First-principles data

- orthorhombic NiPd5Pt6 [Immm, #71]: r2SCAN average volume per atom 14.8 A^3/atom